Calculated properties

| formula | case | method | remark | result |
|---|---|---|---|---|
| amorphous oxide with a metal composition of In:Ga:Zn = 1:1:2 | Zn atom (bonded to 4 O at 1.87 to 2.17 Å), defect-free, quenched sample 1 | LAK on r2SCAN geometries | such values missed their lab check; a learned potential made the glass; the sign means little, as η is near 1 | ⁶⁷Zn quadrupole coupling constant (C_Q) 29.2 MHz |
| amorphous oxide with a metal composition of In:Ga:Zn = 1:1:4 | Zn atom (bonded to 4 O at 1.84 to 2.02 Å), defect-free, quenched sample 3 | HSE06 on r2SCAN geometries | such values missed their lab check; a learned potential made the glass | ⁶⁷Zn quadrupole coupling constant (C_Q) 25.9 MHz |
| amorphous InGaZnO4 | Zn atom (bonded to 5 O; 2.51 Å from the defect) at interstitial H (charge +1; as a hydroxyl; nearest metals Ga at 2.4 Å, Zn at 2.5 Å, Zn at 2.7 Å, Zn at 2.8 Å and Ga at 3.0 Å) | LAK on r2SCAN geometries | such values missed their lab check; a learned potential made the glass | ⁶⁷Zn quadrupole coupling constant (C_Q) 28.4 MHz |
| amorphous oxide with a metal composition of In:Ga:Zn = 1:3:2 | Zn atom (bonded to 5 O; 3.31 Å from the defect) at an O vacancy (charge +2; the missing O was bonded to 1 In and 3 Ga; nearest metals Ga at 2.2 Å, In at 2.3 Å, Ga at 2.5 Å, Ga at 2.6 Å and Ga at 3.0 Å) | LAK on r2SCAN geometries | such values missed their lab check; a learned potential made the glass | ⁶⁷Zn quadrupole coupling constant (C_Q) -18.7 MHz |
| amorphous oxide with a metal composition of In:Ga:Zn = 5:1:6 | Zn atom (bonded to 4 O at 1.89 to 1.99 Å) (the higher in coupling of 2 such), defect-free, quenched sample 3 | LAK on r2SCAN geometries | such values missed their lab check; a learned potential made the glass | ⁶⁷Zn quadrupole coupling constant (C_Q) 23.8 MHz |
| amorphous In-Ga-Zn oxide (In:Ga:Zn = 2:1:1) | Zn atom (bonded to 5 O at 1.99 to 2.47 Å), defect-free, quenched sample 6 | DFT-r2SCAN | such values missed their lab check; a learned potential made the glass | ⁶⁷Zn quadrupole coupling constant (C_Q) -7.0 MHz; asymmetry parameter η of the electric field gradient tensor 0.73 |
| amorphous In-Zn-O with In:Zn = 1:5 | Zn atom (bonded to 4 O at 1.98 to 2.13 Å), defect-free, quenched sample 1 | DFT-r2SCAN | such values missed their lab check; a learned potential made the glass | ⁶⁷Zn quadrupole coupling constant (C_Q) 20.9 MHz; asymmetry parameter η of the electric field gradient tensor 0.82 |
| amorphous In-Ga-Zn oxide (In:Ga:Zn = 3:1:1) | Zn atom (bonded to 4 O; to 5 O without the defect; 2.27 Å from the defect) at an O vacancy holding two H (charge +2; as one H on metal and a hydroxyl; the missing O was bonded to 1 In and 3 Zn; nearest metals In at 2.0 Å, Zn at 2.1 Å, Zn at 2.3 Å, Zn at 2.8 Å and Zn at 3.1 Å) | LAK on r2SCAN geometries | such values missed their lab check; a learned potential made the glass | ⁶⁷Zn quadrupole coupling constant (C_Q) 28.4 MHz |
| amorphous In-Zn-O with In:Zn = 1:3 | Zn atom (bonded to 4 O; 2.49 Å from the defect) at an O vacancy (charge +2; the missing O was bonded to 4 Zn; nearest metals Zn at 2.4 Å, Zn at 2.5 Å, Zn at 2.5 Å, Zn at 2.6 Å and Zn at 2.8 Å) | DFT-r2SCAN | such values missed their lab check; a learned potential made the glass | ⁶⁷Zn quadrupole coupling constant (C_Q) 43.0 MHz; asymmetry parameter η of the electric field gradient tensor 0.42 |
| amorphous In-Ga-Zn oxide (In:Ga:Zn = 1:2:1) | Zn atom (bonded to 4 O at 1.98 to 2.03 Å), defect-free, quenched sample 3 | LAK on r2SCAN geometries | such values missed their lab check; a learned potential made the glass | ⁶⁷Zn quadrupole coupling constant (C_Q) 26.6 MHz |
| amorphous oxide with a metal composition of In:Ga:Zn = 2:1:2 | Zn atom (bonded to 4 O; 3.54 Å from the defect) at an O vacancy holding one H (charge +1; as H on metal; the missing O was bonded to 3 In; nearest metals In at 2.1 Å, In at 2.1 Å, In at 2.6 Å, In at 3.3 Å and Zn at 3.5 Å) | DFT-r2SCAN | such values missed their lab check; a learned potential made the glass | ⁶⁷Zn quadrupole coupling constant (C_Q) 16.0 MHz; asymmetry parameter η of the electric field gradient tensor 0.18 |
| amorphous In-Zn oxide (In:Zn = 1:1) | Zn atom (bonded to 4 O; 2.74 Å from the defect) at an O vacancy (charge 0; the missing O was bonded to 1 In and 3 Zn; nearest metals Zn at 1.5 Å, Zn at 1.7 Å, Zn at 1.7 Å, Zn at 2.7 Å and In at 3.0 Å) | DFT-r2SCAN | such values missed their lab check; a learned potential made the glass; it may ionize in a larger cell; includes a lasting rearrangement of the glass; the sign means little, as η is near 1 | ⁶⁷Zn quadrupole coupling constant (C_Q) 18.5 MHz; asymmetry parameter η of the electric field gradient tensor 1 |